DFT results

triclinic ThMnBi25PbSe18S3 (No. 1) | r2SCAN+rVV10 (remark: the magnetic order is undecided) | largest atomic moment: 4.41 μB | magnetisation: 0.04 T | size of the spin polarisation at Fermi level: 4 % | lead of parallel spins over the best other order: 0.1 meV per magnetic atom
Cu4Mg7PtAl4Se16 (P-4) | r²SCAN | largest atomic moment: 0.70 μB | magnetisation: 0.00 T | lead of parallel spins over the best other order: -53 meV per magnetic atom
monoclinic Ni3GeV4O16 (No. 12) | r2SCAN+U (remark: the magnetic order is undecided) | largest atomic moment: 1.68 μB | magnetisation: 0.17 T | lead of parallel spins over the best other order: -1 meV per magnetic atom
orthorhombic WCuYO6 (No. 33) | r2SCAN+U | largest atomic moment: 1.01 μB | magnetisation: 0.00 T | lead of parallel spins over the best other order: -17 meV per magnetic atom
orthorhombic PbCu4Ti2 (No. 63) | r²SCAN | largest atomic moment: 0.46 μB | magnetisation: 0.00 T | size of the spin polarisation at Fermi level: 0.00 % | lead of parallel spins over the best other order: -5 meV per magnetic atom
tetragonal IrNiBa2O6 (No. 139) | r2SCAN+U | largest atomic moment: 1.74 μB | magnetisation: 0.00 T | lead of parallel spins over the best other order: -20 meV per magnetic atom
tetragonal AlGdLi2O4 (No. 121) | HSE (remark: the magnetic order is undecided) | largest atomic moment: 6.88 μB | magnetisation: 0.00 T | lead of parallel spins over the best other order: 0.0 meV per magnetic atom
tetragonal PtNi4 (No. 87) | r²SCAN | largest atomic moment: 0.86 μB | magnetisation: 0.70 T | size of the spin polarisation at Fermi level: 74 % | lead of parallel spins over the best other order: 86 meV per magnetic atom
tetragonal ZnBeFe10 (No. 123) | r²SCAN | largest atomic moment: 2.82 μB | magnetisation: 2.19 T | size of the spin polarisation at Fermi level: 45 % | lead of parallel spins over the best other order: 47 meV per magnetic atom
monoclinic FeZr2Si2 (No. 12) | r²SCAN | largest atomic moment: 1.89 μB | magnetisation: 0.00 T | size of the spin polarisation at Fermi level: 0.00 % | lead of parallel spins over the best other order: -73 meV per magnetic atom
tetragonal ZnFe5 (No. 123) | r²SCAN | largest atomic moment: 2.86 μB | magnetisation: 2.13 T | size of the spin polarisation at Fermi level: 45 % | lead of parallel spins over the best other order: 38 meV per magnetic atom
tetragonal Pt5Pd (No. 123) | r²SCAN (remark: the magnetic order is undecided) | largest atomic moment: 0.27 μB | magnetisation: 0.18 T | size of the spin polarisation at Fermi level: 15 % | lead of parallel spins over the best other order: 1 meV per magnetic atom